Computed values

Li2InNiF8 (Cmmm) was studied in PBEsol+SOC, where its net moment equals 0.08 μB per atom.

Within v2-sregTM, UAg2Si2 (I4/mmm) is found to have a net moment of 0.00 μB per atom.

Within DFT (r2SCAN), rhombohedral HfCoF6 (#148) (remark: doubtful: the cell isn't fully relaxed) is found to have a net moment of 0.38 μB per atom.

As measured, unstrained Fe3Si (D0_3, Fm-3m) has a saturation moment per atom of 1.27 μB (6.5 K, bulk, prepared at 800 C). gupeiite (triiron silicide) (-2.4% [001] uniaxial strain) was studied in DFT-LDA, where its net moment equals 1.02 μB per atom.

Within DFT (r2SCAN), rhombohedral Zn3Co2Fe3 (#160) (at 3 gigapascals) is found to have a net moment of 1.29 μB per atom.

Within HSE12, orthorhombic Cr2Nb2HfN5 (#44) is found to have a net moment of 0.41 μB per atom.

As measured, unstrained Fe3Al (Fm-3m) has a saturation moment per atom of 1.3 μB. D03 triiron aluminide ((111)-plane biaxial strain: +2%, cell clamped out of plane) was studied in WC, where its net moment equals 1.54 μB per atom.

Within DFT (PBEsol), tetragonal Rh3Mn2In (#123) (+1.6% [001] uniaxial strain) is found to have a net moment of 1.38 μB per atom.

Within DFT (PBEsol), cubic Sn3Np (#221) ((001) biaxial strain, ε = +1.5%) is found to have a net moment of 0.00 μB per atom.

Within hybrid DFT (HSE06), cubic FeNaCs2Br6 (#225) (remark: not the ground state) is found to have a net moment of 0.50 μB per atom.

Mo7Co (Im-3m) was studied in r2SCAN-L, where its net moment equals 0.29 μB per atom.

In experiments on unstrained SnCo2Ti (L2_1, Fm-3m), the saturation moment per atom is 0.482 μB. tetragonal SnCo2Ti (#123) ((001) biaxial strain, ε = -0.5%) was studied in DFT (r2SCAN), where its net moment equals 0.51 μB per atom.

Within hybrid DFT (HSE06), monoclinic MnY2Mg2S6 (#12) is found to have a net moment of 0.45 μB per atom.

tetragonal Pt5Ni4Ti (#123) was studied in DFT (PBEsol) (remark: doubtful), where its net moment equals 0.29 μB per atom.

Within hybrid DFT (HSE06), trigonal sodium chromium disulfide (NaCrS2) (#164) (same cell size and shape as NaRhS2) is found to have a net moment of 0.75 μB per atom.

Within TM, orthorhombic CoLa2O4 (#64) (FM state) is found to have a net moment of 0.18 μB per atom.